[r2SCAN meta-GGA] ZrIn (P4/mmm): imaginary part of the dielectric constant due to interband transitions at 3 eV = 16, imaginary part of the dielectric constant due to interband transitions at 5 eV = 13
[r²SCAN+rVV10] In2CuSe4 (I-4): imaginary part of the dielectric constant due to interband transitions at 3 eV = 5.2, imaginary part of the dielectric constant due to interband transitions at 5 eV = 8.9
[r²SCAN+rVV10] In5P3Te3 (Pmm2): imaginary part of the dielectric constant due to interband transitions at 3 eV = 9.5, imaginary part of the dielectric constant due to interband transitions at 5 eV = 12
[r2SCAN meta-GGA] Sn2Ru2SrB (P4/mmm): imaginary part of the dielectric constant due to interband transitions at 3 eV = 15, imaginary part of the dielectric constant due to interband transitions at 5 eV = 8.7